Simulation summary

Q: What does r²SCAN+rVV10 give for the reaction C2H5* → H* + C2H4(g) (β-hydride elimination; the group's β H atom goes to a surface N atom that is three or more bonds from its site) at two bonded surface atoms (In-C2H5 and N-H) on otherwise bare InN(10-10) (cell cross-section 1.61 nm² parallel to the surface)?
A: The R(H-N) in the transition-state geometry, new bond is 1.34 Å, the TS bond length of the C–H bond that is cleaved is 1.32 Å, the R(In-C) in the transition-state geometry, shorter of the two bonds broken is 2.23 Å, the TS bond length of the longer of the two In–C bonds that are cleaved is 3.14 Å and the minimum possible magnitude of the imaginary frequency at the saddle point is 2018 cm^-1.

Task: estimate the r²SCAN+rVV10 result for the reaction O-Sn(iPr)(NMe2)2* + H2O → O-Sn(iPr)(NMe2)(OH)* + HNMe2 (co-reactant's ligand exchange; following O-H* + Sn(iPr)(NMe2)3 → O-Sn(iPr)(NMe2)2* + HNMe2; the grafted Sn is bonded to one O of the surface) on hydroxylated rutile SnO2(110), with 4.7 terminal OH and 4.7 bridging OH per nm² (1.29 nm² cell) (remark: sensitive to the slab's thickness).
Answer: R(H-N) in the transition-state geometry, new bond 1.31 Å, R(Sn-O) in the transition-state geometry, new bond 2.38 Å, TS bond length of the O–H bond that is cleaved 1.20 Å, TS bond length of the Sn–N bond that is cleaved 2.15 Å and minimum possible magnitude of the imaginary frequency at the saddle point 849 cm^-1

Task: estimate the r²SCAN+rVV10 result for the reaction N-H* + Ge(NMe2)4 → N-Ge(NMe2)3* + HNMe2 (first ligand exchange) on (0001)-oriented beta-Si3N4 with surface concentrations of 6.0 NH2/nm2 and 6.0 NH/nm2 (calculated in a cell of 1.50 square nanometers).
Answer: saddle-point distance R(H···N) of the bond formed in the reaction 1.08 Å, saddle-point distance R(Ge···N) of the bond formed in the reaction 2.38 Å, TS bond length of the scissile N-H bond 1.68 Å and TS bond length of the scissile Ge-N bond 2.07 Å

Task: estimate the r²SCAN+rVV10 result for the reaction O-H* + Ta(NtBu)(NMe2)3 → O-Ta(NtBu)(NMe2)2* + HNMe2 (first ligand exchange) on hydroxylated α-Al2O3(0001) surface with 15.3 nm⁻² of bridging OH (calculated in a cell of 1.37 square nanometers).
Answer: saddle-point distance R(H···N) of the bond formed in the reaction 1.28 Å, saddle-point distance R(Ta···O) of the bond formed in the reaction 2.31 Å, TS bond length of the scissile O-H bond 1.19 Å, TS bond length of the scissile Ta-N bond 2.17 Å and lower limit on νi of the TS imaginary mode 334 cm^-1